When InTa$_{7}$O$_{19}$ in P$\bar{6}$c2, no. 188 is calculated with r2SCAN shifted to the HSE06 gap, the refractive index at 589 nm (across c) is 2.22 and the refractive index at 589 nm (along c) is 2.26.
When TaNi$_{5}$Cu$_{2}$ in I4/mmm, no. 139 is calculated with r²SCAN, the nearest neighbours (Ni–Cu) is 2.47 Å, the nearest neighbours (Ni–Ni) is 2.54 Å and the nearest neighbours (Ta–Ni) is 2.54 Å.
When TlNCl in Immm, no. 71 is calculated with r2SCAN+rVV10 shifted to the HSE06 gap, the refractive index at 589 nm (along a) is 1.95, the refractive index at 589 nm (along b) is 2.02 and the refractive index at 589 nm (along c) is 1.89.
When LiSrSeCl in R$\bar{3}$m, no. 166 is calculated with r2SCAN+rVV10 shifted to the HSE06 gap, the refractive index at long wavelengths is 1.94, the electronic permittivity is 3.76, the refractive index at 589 nm is 2.00, the birefringence at long wavelengths is 0.026, the birefringence at 589 nm is 0.031 and the Abbe number is 22.
When MgMn4O4F6 in P1 is calculated with r2SCAN+U, the electron mass (at 2° from c) is 1.4 m_e and the electron mass (at 2° from a) is 24 m_e.
When AuRu(SO$_{4}$)$_{2}$ in P$\bar{1}$, no. 2 is calculated with r²SCAN, the mean Bader charge (Au) is 0.61 e, the mean Bader charge (Ru) is 1.74 e, the mean Bader charge (S) is 4.06 e and the mean Bader charge (O) is -1.31 e.
We ran r2SCAN+U on BaZnFe$_{6}$O$_{11}$ in R$\bar{3}$m, no. 166 and found that its net moment is 0.53 μB per atom. Experiment gives BaZnFe6O11 (R-3m) a saturation moment per atom of 0.484 μB (Y-type hexaferrite).
When columbite-(Mn) (manganese niobate) is calculated with r2SCAN+U, the net moment is 0.00 μB per atom.
We ran r²SCAN on BaRhAl$_{4}$Si$_{2}$ in P4/mmm, no. 123 and found that its interband ε2 (3 eV) is 16 and its interband ε2 (5 eV) is 9.0.
When alpha-Gd$_{2}$NCl$_{3}$ is calculated with r²SCAN, the nearest neighbours (Gd–N) is 2.27 Å and the nearest neighbours (Gd–Cl) is 2.77 Å.
When Rb2CrBrCl3 in Aea2 is calculated with r2SCAN+U+rVV10, the electrons per atom (filled shells, Cl 3p) is 5.7 and the band centre from the valence band top (filled shells, Cl 3p) is -3.79 eV.
When ordered In$_{0.5}$Ga$_{2.5}$As$_{2}$ in R3m, no. 160 is calculated with HSE, the theoretical band gap is 0.00 eV.
When RhPd$_{2}$Ag in R$\bar{3}$m, no. 166 is calculated with r²SCAN, the interband ε2 (3 eV) is 12 and the interband ε2 (5 eV) is 4.7.
When SrIn2Ge2 in P-3m1 is calculated with HSE, the theoretical band gap is 0.00 eV.
We ran r²SCAN on YIrC in P4$_{2}$/mmc, no. 131 and found that its nearest neighbours (Ir–C) is 1.91 Å and its nearest neighbours (Y–C) is 2.56 Å.
When CeP$_{5}$ in P2$_{1}$/m, no. 11 is calculated with r²SCAN, the bulk over shear modulus is 1.43, the longitudinal sound speed is 4.46 km/s, the transverse sound speed is 2.68 km/s, the mean sound speed is 2.96 km/s, the Debye temperature is 319 K and the minimum lattice thermal conductivity is 0.71 W/(m K).
When Ba$_{2}$YbSbO$_{6}$ in Fm$\bar{3}$m, no. 225 is calculated with r²SCAN, the mean electron mass is 8.00 electron masses.
We ran r²SCAN on Hf$_{3}$Rh$_{4}$Al in P4/mmm, no. 123 and found that its mean Bader charge (Hf) is 1.66 e, its mean Bader charge (Rh) is -1.59 e and its mean Bader charge (Al) is 1.39 e.
We ran r²SCAN on Ba$_{2}$Au$_{6}$InAl in C2/m, no. 12 and found that its nearest neighbours (Au–Al) is 2.53 Å, its nearest neighbours (Au–In) is 2.71 Å and its nearest neighbours (Ba–Au) is 3.50 Å.
When NaLiIn$_{2}$Cl$_{4}$ in P1, no. 1 is calculated with r2SCAN+rVV10, the volume is 25.7 Å³ per atom.
When Cu2GaSnTe4 in I-42m is calculated with r2SCAN+rVV10, the width of hyperbolic range is 0.34 eV and the mean interband ε2 from 800 to 2500 nm is 5.3.
We ran r2SCAN+U shifted to the HSE06 gap on Ba$_{2}$SrCr$_{2}$O$_{6}$ in I4/mmm, no. 139 and found that its refractive index at 589 nm (across c) is 2.72 and its refractive index at 589 nm (along c) is 2.08.
When Pt$_{5}$ZnBi in P4/mmm, no. 123 is calculated with r²SCAN, the resistivity times mean free path along worst axis is 19.5 ×10⁻¹⁶ Ω m².
We ran r2SCAN+U on CoCrO4H2 in P-3m1 and found that its field gradient Vzz (Co) is -0.94 ×10²¹ V/m², its field gradient's asymmetry (Co) is 0.22, its quadrupole coupling size (Co) is 9.53 MHz, its highest NQR line (Co) is 2.03 MHz, its field gradient Vzz (Cr) is 0.76 ×10²¹ V/m² and its field gradient's asymmetry (Cr) is 0.47.